Calculated properties

compound; case; theory; remark; result
the gas-phase ligand exchange MoHF5 + SiH4 → MoH2F4 + SiH3F; -; PBE0-D3(BJ)//ωB97X-D3(BJ); "not checked against measurements; a species has a lower, rearranged form"; reaction enthalpy ΔHr (298 K) -64.9 kJ/mol
protolytic elimination of CH₄ from Ga(CH₃)(NH₂)₂ + NH₃ to form Ga(NH₂)₃ in the gas phase; -; PBE0-D3(BJ)//ωB97X-D3(BJ); -; reaction enthalpy ΔHr (298 K) -36.4 kJ/mol
protolytic elimination of HCl from SiHCl₂F + HF to form SiHClF₂ in the gas phase; -; ωB97M-V//ωB97X-D3(BJ); -; "reaction enthalpy ΔHr (298 K) -54.0 kJ/mol; ΔG of reaction at 100 °C and 1 bar -54.5 kJ/mol; ΔG of reaction at 200 °C and 1 bar -54.5 kJ/mol; ΔG of reaction at 300 °C and 1 bar -54.5 kJ/mol; ΔG of reaction at 400 °C and 1 bar -54.5 kJ/mol"
gas-phase protolysis MoCp2Cl2 + HI → MoCp2ClI + HCl; -; ωB97M-V//ωB97X-D3(BJ); this method missed its lab check on transition metals' reaction enthalpies; "reaction enthalpy ΔHr (298 K) -22.3 kJ/mol; ΔG of reaction at 100 °C and 1 bar -20.4 kJ/mol; ΔG of reaction at 200 °C and 1 bar -19.8 kJ/mol; ΔG of reaction at 300 °C and 1 bar -19.1 kJ/mol; ΔG of reaction at 400 °C and 1 bar -18.4 kJ/mol"
gas-phase abstraction by H from Ta(N(CH₃)₂)5, giving Ta(CH₃NCH₂)(N(CH₃)₂)4 + H₂; -; PW6B95-D3(BJ)//ωB97X-D3(BJ); the same calculation in ωB97M-V missed its lab check on transition metals' reaction enthalpies; reaction enthalpy ΔHr (298 K) -74.9 kJ/mol
gas-phase insertion Mo((CH3)3CN)2Cl2 + SiH2 → Mo((CH3)3CN)2(SiH2Cl)Cl; -; PW6B95-D3(BJ)//ωB97X-D3(BJ); the same calculation in ωB97M-V missed its lab check on transition metals' reaction enthalpies; reaction enthalpy ΔHr (298 K) -235.0 kJ/mol
gas-phase abstraction Rh(C2H4)2(acac) + Br → Rh(CH3C(O)CHC(CH2)O)(C2H4)2 + HBr; acac: acetylacetonate; PBE0-D3(BJ)//ωB97X-D3(BJ); the same calculation in ωB97M-V missed its lab check on transition metals' reaction enthalpies; reaction enthalpy ΔHr (298 K) 22.0 kJ/mol
the gas-phase abstraction Ru(EtCp)(dmpd) + F → Ru(cyclo[C(CHCH3)CHCHCHCH])(dmpd) + HF; dmpd: 2,4-dimethylpentadienyl; PBE0-D3(BJ)//ωB97X-D3(BJ); the same calculation in ωB97M-V missed its lab check on transition metals' reaction enthalpies; reaction enthalpy ΔHr (298 K) -188.9 kJ/mol
gas-phase ligand exchange MoO2F2 + Al(N(CH3)2)3 → MoO2(N(CH3)2)F + Al(N(CH3)2)2F; -; r2SCAN-D4//ωB97X-D3(BJ); not checked against measurements; reaction enthalpy ΔHr (298 K) -87.3 kJ/mol
protolytic elimination of HBr from TaBr₄Cl + HCl to form TaBr₃Cl₂ in the gas phase; -; r2SCAN-D4//ωB97X-D3(BJ); the same calculation in ωB97M-V missed its lab check on transition metals' reaction enthalpies; reaction enthalpy ΔHr (298 K) -4.9 kJ/mol
the gas-phase protolysis WOF4 + PH3 → WO(PH2)F3 + HF; -; CCSD(T)//ωB97X-D3(BJ); the same calculation in ωB97M-V missed its lab check on transition metals' reaction enthalpies; reaction enthalpy ΔHr (298 K) 99.7 kJ/mol
protolytic elimination of HI from TiI₄ + PH₃ to form Ti(PH₂)I₃ in the gas phase; -; ωB97M-V//ωB97X-D3(BJ); this method missed its lab check on transition metals' reaction enthalpies; "reaction enthalpy ΔHr (298 K) 103.5 kJ/mol; ΔG of reaction at 100 °C and 1 bar 93.7 kJ/mol; ΔG of reaction at 200 °C and 1 bar 90.5 kJ/mol; ΔG of reaction at 300 °C and 1 bar 87.0 kJ/mol; ΔG of reaction at 400 °C and 1 bar 83.4 kJ/mol"